DFT results

We ran SevenNet-0 (machine-learned potential) on SnSi₂Ge₃(110) (C2/m) (7.9 Å slab, dangling bonds saturated with H) and found that its excess energy per unit surface area vs. the bulk and free H₂ molecules is 0.090 J m⁻². We ran vdW-DF3-opt2 on ZnAuHf₄C₂(112̄0) (P6̄m2) (8.1 Å thick film) and found that its density of states within about 0.2 eV of the Fermi energy is 0.607 states/eV per atom. We ran GW (G0W0 from r2SCAN) on AgCu₃Li₄Sr₄O₈ (Pm) and found that its calculated bandgap is 2.8 eV. When a neutral Ti vacancy (site 1 of 3) in HfTi5Ga6 (Immm) (36-atom cell) is calculated with HSE12, the density of states within about 0.4 eV of the Fermi energy is 0.418 states/eV per atom.